Calculated properties

A nearest-neighbor Nb_Hf–La_Hf pair in monoclinic hafnium oxide [P21/c, #14] (charge state +2, total spin 1, approximate point group C1) was studied in HSE06, where its net spin on all the Hf atoms equals -0.07 electrons, its net spin on all the La atoms equals 0.03 electrons, its net spin on all the Nb atoms equals 0.00 electrons and its net spin on all the O atoms equals 2.04 electrons. Within r2SCAN, Hf diffusion by exchange with a vacancy in diniobium nitride [P-31m, #162] (occupying the Nb lattice site, associated with a missing Nb atom) is found to have a Bader charge of Hf (in the lowest state) of 1.37 e, a magnetic moment of Hf (in the lowest state) of 0 μB, a relaxation volume (in the lowest state) of -1.8 Å³ and a shortest Hf-N distance (in the lowest state) of 2.19 Å. Within PBEsol, the band of the Hf-N stretch of N bonded to two C and Hf (mixed with the rock of CH3 bonded to C; 2 modes per cell) at the reacting site after the step Hf(NEtMe)4 → Hf(NEtMe)3* + NEtMe* on bare Si(100), with buckled dimers (p(2×2)) (1.2 nm² cell) (remark: the product may have lower forms) is found to have a mean length of the stretching bonds of 2.002 Å. interstitial C at the Σ9 (221)[1-10] symmetric tilt grain boundary in fluorite CoSi2 (solute coverage of one atom per 1.27 nm²) was studied in r2SCAN (remark: not checked against measurements; it's nearly two separate defects in one place), where its segregation energy from its most stable form, which pushes one Co off its site into an interstice, in bulk CoSi2 (negative if bound) (most stable site) equals -0.46 eV. AlSb (F-43m) with 6.25% of the Sb atoms replaced by S (1.1×10²¹ cm⁻³) (non-SOC calculation, ordered array of charge-neutral dopants, undoped r2SCAN+rVV10 cell parameters) was studied in TASK on r2SCAN geometries (remark: the same calculation in HSE06 missed its lab check; dopant states pin the Fermi level, so the carrier count is an estimate), where its optical effective mass (undoped host with as many electrons in rigid bands) equals 0.423 m_e and its unscreened plasma energy (undoped host with as many electrons in rigid bands) equals 1.76 eV. Within r2SCAN ΔSCF on r2SCAN+rVV10 geometries, an I atom (bonded to 3 Cu of the surface; one of 3 alike) of reacted SbI3 (split into Sb (on Cu) and 3 × I (on Cu)) on clean (111) surface of copper (θ = 1.14 nm⁻²) (remark: not checked against measurements; other products may be lower) is found to have a core-level I 3d5/2 binding-energy shift (relative to I bonded to Sb in gaseous SbI3, after adding the adsorbate-free surface's work function) of -1.91 eV, an initial-state part of the I 3d5/2 shift (relative to I bonded to Sb in gaseous SbI3, after adding the adsorbate-free surface's work function) of 0.43 eV and a final-state (screening) part of the I 3d5/2 shift (relative to I bonded to Sb in gaseous SbI3, after adding the adsorbate-free surface's work function) of -2.34 eV. Al(Me-amd)(CH3)2 adsorbed on Al-terminated NiAl(100) (Me-amd: N,N'-dimethylacetamidinate) was studied in RPBE//rev-vdW-DF2 (remark: the same calculation in rev-vdW-DF2 missed its lab check; some starts fell apart, so it may be short-lived), where its adsorption energy (negative if bound) equals -1.04 eV and its formation energy (against Al(s), CH4(g), NH3(g) and H2(g)) equals 4.60 eV. Within RPBE//r2SCAN+rVV10, the reaction AsH2C(CH3)3(g) → AsHC(CH3)3* + H* (dissociative adsorption; AsHC(CH3)3 goes to the In atom and H to the P atom) at two bonded surface atoms (bare In and bare P) on clean cation-polar (A) InP(111)-2×2 surface (lateral cell area of 1.80 nm²) (remark: r2SCAN+rVV10 missed its lab check on barriers) is found to have an activation barrier (from the adsorbed state) of 0.90 eV, a transition-state energy (relative to the separated reactants) of 0.91 eV and a reverse barrier of 1.12 eV. Within HSE06 on r2SCAN geometries, a Ga atom (neighbours O at 1.82, 1.84, 1.86 and 1.87 Å; nearest metal Zn at 2.76 Å; 3.96 Å from the defect) at an O vacancy (charge +2; the missing O was bonded to 2 Ga and 1 Zn; nearest metals Zn at 2.2 Å, Ga at 2.4 Å, Ga at 2.9 Å, Zn at 3.3 Å and Ga at 3.3 Å) in amorphous ternary oxide containing gallium and zinc in a mole ratio of 5 to 1 (remark: such values missed their lab check; a learned potential made the glass; includes a lasting rearrangement of the glass) is found to have a quadrupole coupling C_Q of ⁷¹Ga of 12.5 MHz and a field-gradient asymmetry η of 0.30. Within PBEsol, one adsorbed Zn atom on the bare (110) surface of GaAs (before reaction with the surface) (remark: the same calculation in r2SCAN+rVV10 missed its lab check) is found to have a binding energy against the free atom (positive if bound) of 0.97 eV. Ta(NH2)I5(ads) → Ta(NH2)I4(ads) + I(ads) on ε-TaN(10-11) (N termination) was studied in rev-vdW-DF2 (remark: this method puts whole depositions too far uphill), where its reaction energy (each species adsorbed separately) equals -3.73 eV. cation–anion codoped Pca2₁ HfO2 (V on 12.5% of cation sites, N on 6.25% of anion sites) (fully relaxed (zero stress), one Hf28V4O60N4 SQS realization, single ferroelectric domain, Voigt axes 1 ∥ long lattice vector and 3 ∥ P counted from fluorite) was studied in r2SCAN+rVV10 (remark: not checked against measurements), where its elastic constant C44 equals 83 GPa, its elastic constant C55 equals 49 GPa and its elastic constant C66 equals 96 GPa.